Gd3Te2Se (#164) by DFT-PBEsol (remark: not the ground state) => density of states within about 0.2 eV of the Fermi energy 1.452 states/eV per atom, spin polarisation in the vicinity of the Fermi level -66.14 %, arithmetic mean of the Voigt and Reuss shear moduli 33.18 GPa, modulus of elasticity (Hill average) 85.15 GPa, single-crystal elastic constant C11 108.6 GPa, single-crystal elastic constant C12 32.45 GPa
ZnTaNO2 (I4/mcm) by mBEEF => heat of formation -1.45 eV atom⁻¹